trigonal La2Pd12P7 (P-3) by DFT-r2SCAN -> electrons per atom (filled shells, La 5d) 2.3, band centre from the Fermi level (filled shells, La 5d) -3.10 eV, electrons per atom (filled shells, La 4f) 0.2, band centre from the Fermi level (filled shells, La 4f) -2.50 eV, electrons per atom (filled shells, Pd 4d) 9.2, band centre from the Fermi level (filled shells, Pd 4d) -3.67 eV
monoclinic Ba6Pt2PI3 (C2/m) by r²SCAN+rVV10 -> electrons per atom (filled shells, Ba 5p) 6.0, band centre from the Fermi level (filled shells, Ba 5p) -14.41 eV, electrons per atom (filled shells, Pt 5d) 9.5, band centre from the Fermi level (filled shells, Pt 5d) -3.17 eV, electrons per atom (filled shells, P 3p) 5.0, band centre from the Fermi level (filled shells, P 3p) -2.05 eV
orthorhombic Mg8NiPt2 (Immm) by DFT-r2SCAN -> electrons per atom (filled shells, Ni 3d) 9.1, band centre from the Fermi level (filled shells, Ni 3d) -1.42 eV, electrons per atom (filled shells, Pt 5d) 9.5, band centre from the Fermi level (filled shells, Pt 5d) -3.43 eV
triclinic Bi3AsO7 (P-1) by DFT-r2SCAN -> electrons per atom (filled shells, As 4p) 1.2, band centre from the valence band top (filled shells, As 4p) -5.84 eV, electrons per atom (filled shells, O 2p) 5.0, band centre from the valence band top (filled shells, O 2p) -2.94 eV